DFT results

crystal & case & theory & remark & cell parameter a [Å] & lattice parameter b [Å] & cell parameter along the c axis [Å] & volume per formula unit [Å^3] & mean metal–anion–metal bridging angle between octahedra [degrees] \\
\hline
perovskite BaZrO3 with 2 La substituting for Ba and 1 Ba vacancy per 8 formula units & Pm-symmetry configuration, lowest in energy of those found, stress σ = 0, pseudocubic directions with c ≥ b ≥ a & GGA-PBEsol & not checked against measurements & 4.129 & 4.133 & 4.148 & 70.77 & 162.8 \\